Computed values

formula; space group; system; method; remark; result; expt.
delafossite CuRhO2; R-3m, no. 166; biaxially strained by +3% in the (0001) plane; SevenNet-0 (machine-learned potential); -; wavenumber of the lowest-lying optical phonon at the Brillouin zone centre (negative if imaginary) 94.91 cm⁻¹; -
TiCo2NiSi2; Pmn2_1, no. 31; -; SevenNet-l3i5 (machine-learned potential); -; wavenumber of the lowest-lying optical phonon at the Brillouin zone centre (negative if imaginary) 75.71 cm⁻¹; -
PtPdAu2; P2/m; -; SevenNet-0 (machine-learned potential); -; wavenumber of the lowest-lying optical phonon at the Brillouin zone centre (negative if imaginary) 40.48 cm⁻¹; -
ordered InSe0.75S0.25; P3m1, no. 156; -; PBE+D3; -; wavenumber of the lowest-lying optical phonon at the Brillouin zone centre (negative if imaginary) 20.84 cm⁻¹; -
KErH2; P-3m1; -; MACE-MPA-0 (machine-learned potential); -; wavenumber of the lowest-lying optical phonon at the Brillouin zone centre (negative if imaginary) -48.34 cm⁻¹; -
zinc-blende HgSe; F-43m; +1.5% biaxial strain in the (001) plane; DFT-LDA; -; wavenumber of the lowest-lying optical phonon at the Brillouin zone centre (negative if imaginary) 125.3 cm⁻¹; -
alpha-magnesium dichloride; R-3m, no. 166; biaxially strained by -1.2% in the (0001) plane; PBE+D2; -; wavenumber of the lowest-lying optical phonon at the Brillouin zone centre (negative if imaginary) 152.4 cm⁻¹; -
ordered Cd0.5Zn0.5S0.75Te0.25; Pmmm, no. 47; -; SevenNet-l3i5 (machine-learned potential); -; wavenumber of the lowest-lying optical phonon at the Brillouin zone centre (negative if imaginary) -137.4 cm⁻¹; -
ordered Sc0.25Ga0.25Al0.5N; Pm, no. 6; biaxially strained by +4.5% in the (010) plane; GGA-PBEsol; -; "wavenumber of the lowest-lying optical phonon at the Brillouin zone centre (negative if imaginary) 139.4 cm⁻¹; mean electronic dielectric constant ε∞ 5.770; static refractive index n(0) averaged over directions 2.402"; -
Ti4Ni7Ge6; Im-3m, no. 229; -; PET-OMat-S (machine-learned potential); -; wavenumber of the lowest-lying optical phonon at the Brillouin zone centre (negative if imaginary) 29.11 cm⁻¹; -
MnI2 (manganese diiodide); -; free-standing 2D crystal; PBEsol+U; -; wavenumber of the lowest-lying optical phonon at the Brillouin zone centre (negative if imaginary) 65.92 cm⁻¹; -
rhombohedral Sb; R-3m; +2.4% biaxial strain in the (0001) plane, other dimensions held; PBE+D3; -; wavenumber of the lowest-lying optical phonon at the Brillouin zone centre (negative if imaginary) 93.49 cm⁻¹; -
L12 Cu3Au; -; -; GGA-PBEsol; -; wavenumber of the lowest-lying optical phonon at the Brillouin zone centre (negative if imaginary) 126.6 cm⁻¹; -
ordered Sn0.25Si0.75O2; P-4m2, no. 115; -; SevenNet-0 (machine-learned potential); -; wavenumber of the lowest-lying optical phonon at the Brillouin zone centre (negative if imaginary) -132.1 cm⁻¹; -
HgSiCSe; -; free-standing 2D crystal, +1.5% equibiaxial in-plane strain; GGA-PBE; -; wavenumber of the lowest-lying optical phonon at the Brillouin zone centre (negative if imaginary) 24.12 cm⁻¹; -
WO3 (tungstic oxide); Pm-3m, no. 221; -; GGA-PBEsol; doubtful; wavenumber of the lowest-lying optical phonon at the Brillouin zone centre (negative if imaginary) -271.2 cm⁻¹; -
WGeSi2O8; Pm, no. 6; -; PET-OMAD-S (machine-learned potential); -; wavenumber of the lowest-lying optical phonon at the Brillouin zone centre (negative if imaginary) 147.0 cm⁻¹; -
monoclinic HfO2; P21/c; at 3 GPa; GGA-PBEsol; -; "wavenumber of the lowest-lying optical phonon at the Brillouin zone centre (negative if imaginary) 133.2 cm⁻¹; mean electronic dielectric constant ε∞ 4.915; static refractive index n(0) averaged over directions 2.217"; "HfO2 (monoclinic, P21/c): refractive index = 1.88 (film, at 630 nm, sputtered 120 min, 410 nm thick, spectrophotometry); HfO2 (phase not stated) at ambient pressure: electronic permittivity = 4 (from refractive index squared)"
PbTaNb2O6; Amm2; -; SevenNet-l3i5 (machine-learned potential); -; wavenumber of the lowest-lying optical phonon at the Brillouin zone centre (negative if imaginary) -54.27 cm⁻¹; -
beta-cuprous chloride; -; biaxially strained by -3% in the (0001) plane; PET-OMat-S (machine-learned potential); -; wavenumber of the lowest-lying optical phonon at the Brillouin zone centre (negative if imaginary) 30.42 cm⁻¹; -
rhombohedral bismuth; -; biaxially strained by -0.5% in the (0001) plane; PET-OMat-S (machine-learned potential); -; wavenumber of the lowest-lying optical phonon at the Brillouin zone centre (negative if imaginary) 79.37 cm⁻¹; -
HAuO2; Pmn2_1, no. 31; -; GGA-PBE; -; wavenumber of the lowest-lying optical phonon at the Brillouin zone centre (negative if imaginary) 14.76 cm⁻¹; -
GeSe; -; sheet, -1.5% biaxial strain in its plane; GGA-PBE; -; wavenumber of the lowest-lying optical phonon at the Brillouin zone centre (negative if imaginary) 72.05 cm⁻¹; -
GeSi6C7; R3m, no. 160; -; SevenNet-0 (machine-learned potential); -; wavenumber of the lowest-lying optical phonon at the Brillouin zone centre (negative if imaginary) 90.20 cm⁻¹; -